Simulation summary

We ran r2SCAN molecular dynamics on the recoil ejection of MoH from the surface of initially adsorbate-free Mo(110) slab with H added at an areal density of 4.8 nm⁻² (kick along the outward normal to the group MoH as a whole with ligands that it shared with its neighbours, which has 10 Mo-Mo, 1 Mo-H and 2 H-Mo bonds to the surface and whose Mo lies 1.10 Å below the highest atom, 0.84 nm² cell at 0 K, one trajectory after a recoil of 7.958 eV, the departing fragment being the kicked atoms with any ligands that hung on them, less any that have broken away) and found that its largest surface-ward force on the departing fragment is 3.06 eV/Å and its rise of the departing fragment at the peak restoring force is 0.54 Å. When the recoil ejection of HfF from the surface of rearranged form of amorphous HfO2 with F (kick along the outward normal to the group HfF as a whole, which has 2 Hf-O and 3 Hf-F bonds to the surface and whose Hf lies 1.90 Å below the highest atom, 1.19 nm² cell at 0 K, one trajectory after a recoil of 17.19 eV, the departing fragment being the kicked atoms with any ligands that hung on them, less any that have broken away) is calculated with r2SCAN molecular dynamics (remark: a learned potential made the glass), the largest surface-ward force on the departing fragment is 8.98 eV/Å and the rise of the departing fragment at the peak restoring force is 1.44 Å. We ran r2SCAN molecular dynamics on the recoil ejection of AlF2 from the surface of reconstructed a-Al$_2$O$_3$ surface with OH, further modified with 5.4 HF per nm² (kick along the outward normal to the group AlF2 as a whole, which has 2 Al-O and 1 Al-F bonds to the surface and whose Al lies 1.29 Å below the highest atom, 1.11 nm² cell at 0 K, one trajectory after a recoil of 10.2 eV, the departing fragment being the kicked atoms with any ligands that hung on them, less any that have broken away) (remark: may be off, as the trajectory didn't conserve energy well; a learned potential made the glass) and found that its largest surface-ward force on the departing fragment is 4.62 eV/Å and its rise of the departing fragment at the peak restoring force is 1.54 Å. When the recoil ejection of SiF2 from the surface of α-quartz SiO2(0001) with 9.7 F per nm² (kick along the outward normal to the group SiF2 as a whole, which has 2 Si-O bonds to the surface and whose Si lies 1.29 Å below the highest atom, 1.44 nm² cell at 0 K, one trajectory after a recoil of 17.83 eV, the departing fragment being the kicked atoms with any ligands that hung on them, less any that have broken away) is calculated with r2SCAN molecular dynamics (remark: may be off, as the trajectory didn't conserve energy well), the largest surface-ward force on the departing fragment is 9.44 eV/Å and the rise of the departing fragment at the peak restoring force is 1.14 Å.